Q: What does r²SCAN+rVV10 give for indium-doped tetragonal HfO₂ (space group P42/nmc) with In on 12.5% of its cation sites and compensating vacancies on 3.12% of its O sites (fully relaxed, single Hf₂₈In₄O₆₂ SQS) (remark: the tetragonal cell is distorted, and is tetragonal only on average; the cell is held, and may deform if free)?
A: The effective frequency of the polar phonons is 215 cm^-1.

Q: What does r²SCAN+rVV10 give for (Sc, Nb)-codoped t-HfO₂ (P42/nmc) with dopants on 6.25% and 6.25% of cation sites, respectively (fully relaxed, single Hf₂₈Sc₂Nb₂O₆₄ SQS) (remark: the tetragonal cell is distorted, and is tetragonal only on average; the cell is held, and may deform if free)?
A: The effective frequency of the polar phonons is 192 cm^-1.